Calculated properties

Calculations on AsAuKNa (Ama2) with HSEsol+SOC yield a mean atomic volume of 25.7 Å^3/atom.
Calculations on Ir2ZnZr (P4/mmm) with LAK yield a mean atomic volume of 16.1 Å^3/atom.